r²SCAN+rVV10 run on non-crystalline 40.8Al2O3·39.4SiO2·19.7CaO (remark: a learned potential made the glass; this method failed its lab check; its conductivities tend to be low) finished: κ at 300 K in the Allen-Feldman model = 1.07 W/(m K), heat diffusivity at 300 K = 0.500 mm²/s